First-principles data

GGA-PBE gives the (100) surface of Sc2GaAl3N6 (C2/m) (13.6 Å film) an IP of 3.75 eV.
r²SCAN predicts that AuCuSn$_{2}$ (Imm2) has a DOS within ~0.2 eV of E$_{F}$ of 0.290 states/eV per atom.